Simulation summary

crystal, case, method, remark, average first-shell distance around mercury [Å], deviation of the mercury position from the ideal site [Å], mean undoped-host bond length at the substitution site [Å]
"InP:Hg (F-43m, N_Hg = 3.1×10²⁰ cm⁻³, 1.56% of In sites)", "neutral dopant in a periodic supercell, lattice parameters fixed at undoped r2SCAN+rVV10 values, -43m site symmetry", r2SCAN meta-GGA, not checked against measurements, 2.546, 0.00, 2.549